HSE06 gives orthorhombic Ba₂BiNb₂O₉Sc (Cmmm) a computed band gap of 0.00 eV.

PET-OMat-S (machine-learned potential) predicts that tetragonal Pd₈Ru (I4/mmm) has a shear modulus (Hill average) of 53.95 GPa, a Young's modulus (Hill average) of 144.6 GPa, an elastic constant C11 of 246.6 GPa, an elastic constant C12 of 84.18 GPa, an elastic constant C13 of 126.8 GPa and an elastic constant C33 of 186.9 GPa.